1. TaCoAu [I4mm]: DFT-r2SCAN field gradient Vzz (Ta) 7.36 ×10²¹ V/m², field gradient's asymmetry (Ta) 0.56, quadrupole coupling size (Ta) 564 MHz, highest NQR line (Ta) 117 MHz, field gradient Vzz (Co) -6.80 ×10²¹ V/m², field gradient's asymmetry (Co) 0.23
2. Pd7InGa2 [I4/mmm]: DFT-r2SCAN field gradient Vzz (In) -1.99 ×10²¹ V/m², field gradient's asymmetry (In) 0.00, quadrupole coupling size (In) 37.1 MHz, highest NQR line (In) 6.19 MHz, field gradient Vzz (Ga) -0.60 ×10²¹ V/m², field gradient's asymmetry (Ga) 0.00
3. ScTaAl [P4/nmm]: DFT-r2SCAN field gradient Vzz (Sc) -2.48 ×10²¹ V/m², field gradient's asymmetry (Sc) 0.00, quadrupole coupling size (Sc) 13.2 MHz, highest NQR line (Sc) 2.83 MHz, field gradient Vzz (Ta) -2.87 ×10²¹ V/m², field gradient's asymmetry (Ta) 0.00
4. Au8GaSi2 [C2/m]: DFT-r2SCAN field gradient Vzz (Ga) -5.55 ×10²¹ V/m², field gradient's asymmetry (Ga) 0.68, quadrupole coupling size (Ga) 22.9 MHz, highest NQR line (Ga) 12.3 MHz, field gradient Vzz (Si) -1.36 ×10²¹ V/m², field gradient's asymmetry (Si) 0.47
5. YPt2CuSi2 [P-3m1]: DFT-r2SCAN field gradient Vzz (Y) -1.98 ×10²¹ V/m², field gradient's asymmetry (Y) 0.00, field gradient Vzz (Cu) 1.91 ×10²¹ V/m², field gradient's asymmetry (Cu) 0.00, quadrupole coupling size (Cu) 10.2 MHz, highest NQR line (Cu) 5.09 MHz
6. TlSc2IO8 [Cmmm]: DFT-r2SCAN field gradient Vzz (Tl) -46.4 ×10²¹ V/m², field gradient's asymmetry (Tl) 0.86, field gradient Vzz (Sc) -2.62 ×10²¹ V/m², field gradient's asymmetry (Sc) 0.38, quadrupole coupling size (Sc) 14.0 MHz, highest NQR line (Sc) 2.95 MHz
7. C9H12N2O3S [P-1]: r2SCAN+rVV10 field gradient Vzz (S) -20.6 ×10²¹ V/m², field gradient's asymmetry (S) 0.41, quadrupole coupling size (S) 34.6 MHz, highest NQR line (S) 17.8 MHz
8. Tl2PbIn2I6 [C2/m]: r2SCAN+rVV10 field gradient Vzz (Tl) 2.45 ×10²¹ V/m², field gradient's asymmetry (Tl) 0.82, field gradient Vzz (Pb) 1.81 ×10²¹ V/m², field gradient's asymmetry (Pb) 0.82, field gradient Vzz (In) 0.82 ×10²¹ V/m², field gradient's asymmetry (In) 0.23